We ran r²SCAN on SrAu2Zn4 (P42/mnm) and found that its N(E_F) is 0.33 per eV per atom.
We ran r²SCAN on Ag2 Cu1 La3 (P4/mmm) and found that its N(E_F) is 0.77 per eV per atom.
We ran r²SCAN on Fe2 Rh1 Ta1 (P4/mmm) and found that its N(E_F) is 0.58 per eV per atom.
We ran r²SCAN on Bi2 Hf6 Ru1 (P-62m) and found that its N(E_F) is 0.60 per eV per atom.
We ran r²SCAN on Ti6C4Bi (Cmcm) and found that its N(E_F) is 0.31 per eV per atom.
When Co2 Ge1 Mn2 Si1 (Pmc21) is calculated with r²SCAN, the N(E_F) is 0.15 per eV per atom.
We ran r²SCAN on Ge1 Ni1 Sm1 (Pnma) and found that its N(E_F) is 0.72 per eV per atom.
When Cu2PdAsSe4 (I-4) is calculated with r²SCAN, the N(E_F) is 0.59 per eV per atom.